First-principles data

r2SCAN+rVV10 run on Zr2N2S (0001) with a CaAg (010) overlayer finished: shortest interatomic distance across the interface = 2.33 Å, interfacial dipole shift = -1.42 eV
r2SCAN+rVV10 run on Ca3V2O8 (201) with an Al (111) overlayer finished: shortest interatomic distance across the interface = 1.86 Å, interfacial dipole shift = 0.689 eV
r2SCAN+rVV10 run on La2Zr2O7 (110) with an Ir (110) overlayer finished: shortest interatomic distance across the interface = 2.01 Å, interfacial dipole shift = 1.62 eV
r2SCAN+rVV10 run on Ga2Te5 (101) with a Mg (10-10) overlayer, fit 4 finished: shortest interatomic distance across the interface = 2.70 Å, interfacial dipole shift = -0.806 eV
r2SCAN+rVV10 run on F-43m InAs(100) on Ima2 Sr2In2O5(100) finished: shortest interatomic distance across the interface = 2.02 Å, interfacial dipole shift = -0.118 eV
r2SCAN+rVV10 run on CsAu (110) with a Sb (0001) overlayer finished: shortest interatomic distance across the interface = 2.77 Å, interfacial dipole shift = 1.76 eV
r2SCAN+rVV10 run on P6/mmm YSi2(10-10) on P42/mnm GeO2(100) finished: shortest interatomic distance across the interface = 1.62 Å, interfacial dipole shift = -0.957 eV
r2SCAN+rVV10 run on GaF3 (10-14) with a Ti (10-10) overlayer, fit 4 finished: shortest interatomic distance across the interface = 1.97 Å, interfacial dipole shift = -2.91 eV
r2SCAN+rVV10 run on BaF2 (111) with a Nb2B3 (111) overlayer, fit 2 finished: shortest interatomic distance across the interface = 2.07 Å, interfacial dipole shift = 1.73 eV
r2SCAN+rVV10 run on Fd-3m TiW(111) [bcc (111)] on P63/m Si3N4(10-10), fit 2 finished: shortest interatomic distance across the interface = 2.13 Å, interfacial dipole shift = -1.25 eV
r2SCAN+rVV10 run on P63/mmc NbSe2(0001) on R-3m LiRhO2(0001) finished: shortest interatomic distance across the interface = 2.69 Å, interfacial dipole shift = 3.13 eV
r2SCAN+rVV10 run on AlF3 (0001) with a ScSi (001) overlayer, fit 3 finished: shortest interatomic distance across the interface = 2.04 Å, interfacial dipole shift = -2.42 eV
r2SCAN+rVV10 run on Cs2HgO2 (001) with a HfN (100) overlayer finished: shortest interatomic distance across the interface = 1.84 Å, interfacial dipole shift = -0.248 eV
r2SCAN+rVV10 run on I4/mmm TaNi2(001) on Pnma LaGaO3(100) finished: shortest interatomic distance across the interface = 1.82 Å, interfacial dipole shift = 1.16 eV
r2SCAN+rVV10 run on SrGa2Te4 (010) with a Rh2P (111) overlayer finished: shortest interatomic distance across the interface = 2.74 Å, interfacial dipole shift = 1.38 eV
r2SCAN+rVV10 run on SiO2 (001) (I-42d) with a Ti4O5 (001) overlayer finished: shortest interatomic distance across the interface = 1.87 Å, interfacial dipole shift = -6.10 eV
r2SCAN+rVV10 run on I4/mcm Ta2Ni(110) on P42/nmc HfO2(001) finished: shortest interatomic distance across the interface = 2.06 Å, interfacial dipole shift = -0.375 eV
r2SCAN+rVV10 run on BAsO4 (100) with a Rh (110) overlayer finished: shortest interatomic distance across the interface = 2.01 Å, interfacial dipole shift = -2.37 eV
r2SCAN+rVV10 run on HfSe2 (0001) with an Au (111) overlayer finished: shortest interatomic distance across the interface = 2.94 Å, interfacial dipole shift = 0.288 eV
r2SCAN+rVV10 run on hexagonal CdS (11-20) with a CuAl2 (101) overlayer, fit 3 finished: shortest interatomic distance across the interface = 2.29 Å, interfacial dipole shift = -0.0556 eV
r2SCAN+rVV10 run on AgTcO4 (001) with a Rh (100) overlayer finished: shortest interatomic distance across the interface = 2.00 Å, interfacial dipole shift = -0.438 eV
r2SCAN+rVV10 run on BaMgF4 (010) with a Cu (110) overlayer finished: shortest interatomic distance across the interface = 2.16 Å, interfacial dipole shift = 0.926 eV
r2SCAN+rVV10 run on PrAlO3 (10-14) with a Nb3Te4 (10-10) overlayer finished: shortest interatomic distance across the interface = 1.99 Å, interfacial dipole shift = 0.296 eV
r2SCAN+rVV10 run on SrMg2As2 (0001) with a Ti2O (0001) overlayer finished: shortest interatomic distance across the interface = 2.68 Å, interfacial dipole shift = 2.09 eV